Computed values

| crystal | space group | functional | result |
|---|---|---|---|
| W3Mo5 | Pmm2, no. 25 | DFT (r2SCAN) | shortest Mo–Mo distance 2.73 Å; shortest W–Mo distance 2.73 Å; shortest W–W distance 2.74 Å |
| TbPdSb2 | P4/nmm, no. 129 | DFT (r2SCAN) | R(450 nm) 46 %; R(550 nm) 42 %; R(633 nm) 58 %; R(650 nm) 60 % |